DFT results

| Crystal | Space group | System | Functional | Remark | Result |
|---|---|---|---|---|---|
| orthorhombic copper scandium sulfide (Cu3ScS4) | #65 | - | N12 | - | mean density of states in a window of roughly ±0.2 eV centred on EF 0.550 states/eV per atom |
| cubic Rh-Ga compound Rh7Ga | #225 | - | r2SCAN+rVV10 | doubtful | mean density of states in a window of roughly ±0.2 eV centred on EF 1.028 states/eV per atom |
| fluorite-type PtAl2 | Fm-3m | +1.12% shear strain between [001] and [110] | GGA-PBEsol | - | mean density of states in a window of roughly ±0.2 eV centred on EF 0.394 states/eV per atom; average band velocity magnitude at EF 9.911 10⁵ m/s; strain energy 0.354 meV/atom; τ 0.575 GPa |
| B2 RuAl | Pm-3m | -0.5% biaxial strain in the (110) plane | DFT-LDA | - | mean density of states in a window of roughly ±0.2 eV centred on EF 0.751 states/eV per atom; average band velocity magnitude at EF 5.840 10⁵ m/s; Drude plasma energy ħω_p averaged over directions 8.031 eV; mean ρ0 × λ over crystal directions 5.456 10⁻¹⁶ Ω m²; strain energy 0.954 meV/atom; average in-plane normal stress (+ tensile, − compressive) -2.290 GPa |
| Fe5SiAs | P4/mmm | -1% biaxial strain in the (001) plane | PBEsol+SOC | - | mean density of states in a window of roughly ±0.2 eV centred on EF 1.103 states/eV per atom; largest local magnetic moment (spin contribution) 2.190 μB; highest atom-resolved orbital moment mL in absolute value 0.055 μB |
| orthorhombic Ti-Nb compound TiNb5 | #65 | under 10 GPa pressure | HSE | - | mean density of states in a window of roughly ±0.2 eV centred on EF 1.059 states/eV per atom |
| cubic Ti8CN | #225 | - | TPSS | - | mean density of states in a window of roughly ±0.2 eV centred on EF 1.276 states/eV per atom |
| tetragonal Ta-Cu compound Ta3Cu2 | #139 | in the unit cell of V3Cu2 | GGA-PBEsol | - | mean density of states in a window of roughly ±0.2 eV centred on EF 0.511 states/eV per atom |
| rhombohedral Ti3S3Se2Te | #146 | - | HSE06+D3(BJ) | - | mean density of states in a window of roughly ±0.2 eV centred on EF 0.138 states/eV per atom |
| hexagonal niobium gold carbide (Nb2AuC) | #194 | - | r2SCAN+SOC | - | mean density of states in a window of roughly ±0.2 eV centred on EF 0.522 states/eV per atom |
| monoclinic Fe-Co-Cu compound FeCo3Cu2 | #10 | - | optB86b-vdW | - | mean density of states in a window of roughly ±0.2 eV centred on EF 1.051 states/eV per atom; near-EF spin polarization -65.51 %; largest local magnetic moment (spin contribution) 2.379 μB |
| tetragonal La-Y-Sn compound LaYSn2 | #123 | - | DFT-LDA | - | mean density of states in a window of roughly ±0.2 eV centred on EF 0.946 states/eV per atom |
| orthorhombic La-Hf compound LaHf3 | #65 | - | HSE | - | mean density of states in a window of roughly ±0.2 eV centred on EF 1.021 states/eV per atom; average band velocity magnitude at EF 3.902 10⁵ m/s |
| tetragonal Y-Ti-Ir-Al compound YTiIr2Al | #119 | - | HSEsol | - | mean density of states in a window of roughly ±0.2 eV centred on EF 0.534 states/eV per atom |
| cubic platinum germanide (PtGe2) | #225 | - | WC | - | mean density of states in a window of roughly ±0.2 eV centred on EF 0.428 states/eV per atom; average band velocity magnitude at EF 7.389 10⁵ m/s |
| L10 NiPd | #123 | - | GGA-PBEsol | - | mean density of states in a window of roughly ±0.2 eV centred on EF 1.639 states/eV per atom; average band velocity magnitude at EF 2.799 10⁵ m/s; near-EF spin polarization -74.07 %; arithmetic mean of the Voigt and Reuss shear moduli 81.50 GPa; E_VRH 216.4 GPa; elastic tensor component C11 319.1 GPa |
| tetragonal W-Ru-Pt compound WRu2Pt | #123 | - | DFT-LDA | - | mean density of states in a window of roughly ±0.2 eV centred on EF 0.504 states/eV per atom; average band velocity magnitude at EF 5.307 10⁵ m/s |
| cubic Mg-In compound MgIn3 | #221 | - | vdW-DF3-opt2 | - | mean density of states in a window of roughly ±0.2 eV centred on EF 0.400 states/eV per atom; average band velocity magnitude at EF 12.44 10⁵ m/s |
| orthorhombic Pt-Al compound Pt5Al | #65 | - | WC | - | mean density of states in a window of roughly ±0.2 eV centred on EF 0.822 states/eV per atom |
| IrPdCuGa | F-43m | at 2.5 GPa | r²SCAN | - | mean density of states in a window of roughly ±0.2 eV centred on EF 0.333 states/eV per atom; average band velocity magnitude at EF 5.947 10⁵ m/s |
| rhombohedral Ti2GeC | #166 | - | LDA (VWN) | - | mean density of states in a window of roughly ±0.2 eV centred on EF 0.557 states/eV per atom; average band velocity magnitude at EF 3.664 10⁵ m/s |
| tetragonal Au-Al compound Au2Al | #140 | in the unit cell of Au2In | DFT-LDA | doubtful | mean density of states in a window of roughly ±0.2 eV centred on EF 0.292 states/eV per atom |
| monoclinic In3AlN3As | #8 | in the unit cell of Ga3AlN3As | HSE | - | mean density of states in a window of roughly ±0.2 eV centred on EF 0.050 states/eV per atom |
| hexagonal Hf-Zr compound HfZr2 | #191 | (0001)-plane biaxial strain: -1% | GGA-PBEsol | - | mean density of states in a window of roughly ±0.2 eV centred on EF 0.741 states/eV per atom; average band velocity magnitude at EF 4.014 10⁵ m/s; strain energy 3.305 meV/atom; average in-plane normal stress (+ tensile, − compressive) -2.506 GPa |